Computed values

crystal & symmetry & case & theory & share of the lattice thermal conductivity that is tunnelling between modes at 300 K by the Boltzmann equation in r2SCAN, with one element's mass changed [%] & share of the heat-carrying phonons' scattering that is by four-phonon collisions at 300 K by the Boltzmann equation in r2SCAN, with one element's mass changed [%] & free path beyond which half of the heat is carried at 300 K by the Boltzmann equation in r2SCAN, with one element's mass changed [nm] & lattice thermal conductivity along a at 300 K by the Boltzmann equation in r2SCAN, with one element's mass changed [W/(m K)] & lattice thermal conductivity along b at 300 K by the Boltzmann equation in r2SCAN, with one element's mass changed [W/(m K)] & lattice thermal conductivity along c at 300 K by the Boltzmann equation in r2SCAN, with one element's mass changed [W/(m K)] \\
\hline
MgAl2O4 & P21/m & temperature: 300, mass of: Mg, mass: 6.0 & Boltzmann equation in r²SCAN, with Mg's mass set to 6 & 9.79 & 13.0 & 62.9 & 13.86 & 10.40 & 6.39 \\